At the RPA@r2SCAN level, Cu2NbVO6 (R3) (remark: doubtful: the cell and its end members may not have kept one structure) shows a ΔE_mix vs. R-3 CuVO3 and R-3 CuNbO3 of 6.494 meV/atom.